DFT results

[detailed balance with unit sticking on r²SCAN+rVV10//rev-vdW-DF2] Al(C₂H₅)Cl₂* on Al-terminated Al₃Ti(110) (remark: the same calculation in rev-vdW-DF2 missed its lab check on binding energies): log10 of the desorption rate constant in s⁻¹ (200 °C) = -2.3, log10 of the desorption rate constant in s⁻¹ (300 °C) = 1.2, log10 of the desorption rate constant in s⁻¹ (400 °C) = 3.5
[r²SCAN] amorphous In-Ga-Zn oxide (In:Ga:Zn = 4:2:3), In atom (bonded to 6 O; 3.49 Å from the defect) at an O vacancy holding one H (charge -1; as H on metal; the missing O was bonded to 2 In and 1 Ga; nearest metals In at 1.9 Å, In at 2.1 Å, Ga at 2.9 Å, In at 3.1 Å and Ga at 3.2 Å) (remark: such values missed their lab check, which had only other elements; a learned potential made the glass; it may ionize in a larger cell; metals trap two of the electrons, and in HSE06 such forms are almost never as stable as charge +1; includes a lasting rearrangement of the glass): quadrupole coupling C_Q of ¹¹⁵In = -117 MHz, field-gradient asymmetry η = 0.44
[HSE] monoclinic hafnium(IV) oxide [P2₁/c], Ti_Hf (remark: less sure for a partly filled d or f shell; the host's gap may be too narrow; this method missed its lab check): transition level above valence band (0/-1) = 3.71 eV, transition level below conduction band (0/-1) = 1.97 eV, transition level above valence band (-1/-2) = 5.33 eV, transition level below conduction band (-1/-2) = 0.36 eV
[r²SCAN+rVV10] otherwise clean Si(001)-2×1, with its top layer of Ge, reaction CH(CH3)2* → H* + C3H6(g) (β-hydride elimination; the group's β H atom goes to a surface Ge atom that is two bonds from its site) at the two atoms of one dimer (Ge-CH(CH3)2 and Ge-H), simulation cell of area 2.36 nm² (remark: a state with two lone dangling bonds may have a lower, spin-polarized form; its k-points omit Γ, so the gap may be too wide): highest occupied level of the slab (after the step, with any gaseous product gone, relative to vacuum) = -5.23 eV, lowest unoccupied level of the slab (after the step, with any gaseous product gone, relative to vacuum) = -4.43 eV